Calculated properties

Within hybrid DFT (HSE06), a nitrogen–vacancy defect pair (N(O)–V(O)) in bixbyite In2O3 (total spin moment of 1 μB in the +2 charge state and 0 μB in the +1 charge state, with a metastable structure in the +2 charge state) (remark: one charge is never the lowest (negative U); the host also self-traps holes; such energies were too low in their lab check) is found to have a vertical hole photoionization energy of the defect in charge state +2 of 1.99 eV.
Within HISS, Cr on Ti's site in anatase TiO2 in I41/amd (net spin 1 μB at charge +3 and 2 μB at charge +2) (remark: the same atoms are lower as another defect; the spin is unsure; the host also self-traps holes; such values missed their lab check) is found to have a vertical hole photoionization energy of the defect in charge state +3 of 1.98 eV.
Y on Hf's site next to interstitial H in monoclinic HfO2 in P21/c (net spin 1 μB at charge -1 and 0 μB at charge -2, in a metastable form at charge -2) was studied in DFT (r2SCAN) (remark: one charge is never the lowest (negative U); the pair isn't bound at some charges; one charge would lose its carrier to a band; such energies were too low in their lab check), where its E_abs for electron photoemission to the conduction band from q = -2 (vertical) equals 0.28 eV.
A nitrogen–oxygen defect pair (N(C)–O(C)) in 4H-SiC (C h site and C k site, spin polarization 1 μB at q=0, 0 μB at q=-1, metastable atomic arrangement at q=0) was studied in hybrid DFT (HSE06) (remark: one charge is never the lowest (negative U); it has rearranged away from the named sites; such energies were too low in their lab check), where its E_abs for electron photoemission to the conduction band from q = -1 (vertical) equals 1.14 eV and its vertical emission energy for radiative capture of a hole by the defect in charge state -1 equals 2.00 eV.
Within HISS, zinc at the yttrium position (Zn(Y)) in cubic Y2O3 (on Y bonded to 6 O at 2.28 Å on average, magnetization 1 μB per cell at charge -2 and 0 μB per cell at charge -3) (remark: it has rearranged away from the named sites; one charge is never the lowest (negative U); such values missed their lab check) is found to have an E_abs for electron photoemission to the conduction band from q = -3 (vertical) of 2.08 eV.
Within HISS, a nitrogen–hydrogen defect pair (N(As)–H(i)) in GaAs (total spin moment of 1 μB in the 0 charge state and 0 μB in the -1 charge state, with a metastable structure in the -1 charge state) (remark: such values missed their lab check) is found to have an E_abs for electron photoemission to the conduction band from q = -1 (vertical) of 0.49 eV and a vertical emission energy for radiative capture of a hole by the defect in charge state -1 of 1.23 eV.
Within DD-r2SCAN, antimony at the nitrogen position (Sb(N)) in AlN (net spin moment: 0 μB for charge 0, 1 μB for charge -1) (remark: such values missed their lab check) is found to have an E_abs for electron photoemission to the conduction band from q = -1 (vertical) of 2.00 eV and a vertical emission energy for radiative capture of a hole by the defect in charge state -1 of 4.65 eV.
Co on Ge's site in rutile GeO2 in P42/mnm (net spin 0 μB at charge -1 and 1 μB at charge -2, in a metastable form at charge -2) was studied in hybrid DFT (HSE06) (remark: a lower electronic state was found; such energies were too low in their lab check), where its E_abs for electron photoemission to the conduction band from q = -2 (vertical) equals 1.10 eV and its vertical emission energy for radiative capture of a hole by the defect in charge state -2 equals 2.67 eV.
Within DFT (r2SCAN), tungsten at the aluminum position (W(Al)) in α-Al2O3 in R-3c (net spin moment: 0 μB for charge -3, 1 μB for charge -4) (remark: one charge is never the lowest (negative U); a lower electronic state was found; an unsure charge correction; a lower state was found; such energies were too low in their lab check) is found to have an E_abs for electron photoemission to the conduction band from q = -4 (vertical) of 2.35 eV and a vertical emission energy for radiative capture of a hole by the defect in charge state -4 of 4.80 eV.
An aluminum–vacancy defect pair (Al(Ga)–V(O)) in monoclinic Ga2O3 (mean bond lengths 2.00 Å to the 6 O neighbours of the Ga site and 2.01 Å to the 4 Ga neighbours of the O site, net magnetization 0 μB at charge +2 and 1 μB at charge +1, metastable configuration of charge +1) was studied in DD-r2SCAN (remark: one charge is never the lowest (negative U); it has rearranged away from the named sites; the pair isn't bound at some charges; such values missed their lab check), where its E_abs for electron photoemission to the conduction band from q = +1 (vertical) equals 2.10 eV.
Within HISS, a boron–carbon defect pair (B(Si)–C(i)) in Si (net spin moment: 0 μB for charge +1, 1 μB for charge 0) (remark: such values missed their lab check) is found to have an E_abs for electron photoemission to the conduction band from q = 0 (vertical) of 1.41 eV.
Within DFT (r2SCAN), nitrogen in an interstitial position (N(i)) in ordered Hf0.5Zr0.5O2 in Pc (total spin moment of 0 μB in the +5 charge state and 1 μB in the +4 charge state, with a metastable structure in the +5 charge state) (remark: one charge is never the lowest (negative U); an unsure charge correction; one charge would lose its carrier to a band; a lower structure may be missing; the host also self-traps holes; such energies were too low in their lab check) is found to have a vertical hole photoionization energy of the defect in charge state +5 of 1.05 eV.
Li on Ga's site next to Mg on Ga's site in wurtzite GaN in P63mc (net spin 1 μB at charge 0 and 2 μB at charge -1, in a metastable form at charge -1) was studied in HISS (remark: a lower electronic state was found; such values missed their lab check), where its E_abs for electron photoemission to the conduction band from q = -1 (vertical) equals 1.96 eV and its vertical emission energy for radiative capture of a hole by the defect in charge state -1 equals 2.10 eV.
In on Zn's site next to interstitial H in wurtzite ZnO in P63mc (net spin 1 μB at charge +1 and 0 μB at charge 0, in a metastable form at charge 0) was studied in DD-r2SCAN (remark: one charge is never the lowest (negative U); the pair isn't bound at some charges; such values missed their lab check), where its E_abs for electron photoemission to the conduction band from q = 0 (vertical) equals 1.27 eV and its vertical emission energy for radiative capture of a hole by the defect in charge state 0 equals 2.08 eV.
An oxygen–hydrogen defect pair (O(N)–H(i)) in β-Si3N4 (on N bonded to 3 Si at 1.74 Å on average, magnetization 0 μB per cell at charge -2 and 1 μB per cell at charge -3, not the lowest-energy form at charge -2) was studied in HISS (remark: it has rearranged away from the named sites; one charge is never the lowest (negative U); the pair isn't bound at some charges; such values missed their lab check), where its E_abs for electron photoemission to the conduction band from q = -3 (vertical) equals 1.82 eV and its vertical emission energy for radiative capture of a hole by the defect in charge state -3 equals 4.80 eV.
Within DD-r2SCAN, yttrium at the calcium position (Y(Ca)) in CaF2 in Fm-3m (total spin moment of 1 μB in the 0 charge state and 0 μB in the -1 charge state, with a metastable structure in the -1 charge state) (remark: one charge is never the lowest (negative U); such values missed their lab check) is found to have an E_abs for electron photoemission to the conduction band from q = -1 (vertical) of 2.21 eV and a vertical emission energy for radiative capture of a hole by the defect in charge state -1 of 10.55 eV.